MoN6Nb2Ta2V [P-6, #174] (ε_[0001] = +1%, uniaxial) was studied in PET-OMAD-S (machine-learned potential), where its E_strained − E_unstrained equals 1.663 meV atom⁻¹ and its stress along the uniaxial loading direction (positive for tension) equals 5.011 GPa. Within PET-OMAD-S (machine-learned potential), Ag3Al2Cu3 [Pm, #6] is found to have a volume per atom of 14.1 Å^3/atom. Within r2SCAN+rVV10, TiSnS3Se [P3m1] is found to have a K_0 of 37 GPa. Within DFT (LDA), InNa3Se2 [Pmmm, #47] (remark: doubtful: the k-mesh, or the interpolation on it, may be too coarse) is found to have a volume per atom of 29.1 Å^3/atom.